| crystal | symmetry | functional | result |
|---|---|---|---|
| AuGdBaSe2S | No. 63 | r2SCAN+rVV10 | avg. spin mag. moment per Gd (own + induced) 7 μ_B |
| Al3HoPb2O8 | No. 224 | r2SCAN | 6s orbital population per Pb atom (occupied states) 1.8; DOS-weighted average of E − E_VBM over occupied Pb 6s states -5.40 eV; 6p orbital population per Pb atom (occupied states) 0.9; DOS-weighted average of E − E_VBM over occupied Pb 6p states -2.31 eV; 5d orbital population per Ho atom (occupied states) 1.1; DOS-weighted average of E − E_VBM over occupied Ho 5d states -2.41 eV |
| Zr3BSe2 | No. 70 | r2SCAN | 4d orbital population per Zr atom (occupied states) 3.0; centre of gravity of the occupied Zr 4d states with respect to the Fermi energy -2.96 eV; 2p orbital population per B atom (occupied states) 2.6; centre of gravity of the occupied B 2p states with respect to the Fermi energy -2.31 eV; 4p orbital population per Se atom (occupied states) 4.6; centre of gravity of the occupied Se 4p states with respect to the Fermi energy -4.94 eV |
| RbAgMnSe2 | Cmme | r2SCAN+rVV10 shifted to the HSE06 gap | index of refraction along a at a wavelength of 589 nm 2.66; refractive index along the b axis at 589 nm 2.48; index of refraction for c-polarized light (589 nm) 2.54 |